Calculated properties

| Crystal | Space group | System | Functional | Remark | Result | experiment |
|---|---|---|---|---|---|---|
| NaAgH2O2 | Pma2 | -1.2% biaxial strain in the (010) plane | vdW-DF-cx | - | conduction-band effective mass 0.63 mₑ | - |
| CoNi2Mn | P3m1 | - | r²SCAN | doubtful: it includes the strain energy of another functional's geometry | formation energy per atom 0.17 eV atom⁻¹ | - |
| Ni3Cu3FeMn | P-4m2 | - | GGA-PBEsol | - | formation energy per atom 0.05 eV atom⁻¹ | - |
| NiAs2 | Fm-3m | - | GGA-PBE | - | computed energy gap 0.00 eV | NiAs2 (β, rammelsbergite, marcasite type, Pnnm): band gap = 0.05 eV (ceramic, thermal gap, approximate, from data at 400-500 K, resistivity vs temperature) |